Formula & Symmetry & System & Method & Remark & Highest zone-center phonon frequency [cm-1] \\
\hline
MgCd$_3$Te$_3$S & #8 & - & PBEsol & without LO-TO splitting & 320 \\
tantalum monoxide & #166 & - & PBEsol & without LO-TO splitting & 320 \\
Pb$_2$TiNbO$_6$ & #123 & under biaxial strain of +2% in the (001) plane & PBEsol & without LO-TO splitting & 666 \\
CaAg$_5$Si & #123 & - & PBEsol & without LO-TO splitting & 273 \\